DFT results

| Crystal | Space group | Case | Theory | ΔEf [eV] |
|---|---|---|---|---|
| ordered In1.5Ga1.5S4 | Imm2, no. 44 | neutral sulfur vacancy (VS) (site 4 of 4), 28-atom cell, from the pure elements | r2SCAN | 1.83 |
| Sr3Cu2Fe2As4 | P-3m1, no. 164 | neutral strontium vacancy (VSr) (next to 6 As, 3 Cu and 3 Fe), 33-atom cell, from the pure elements | PBEsol | 3.33 |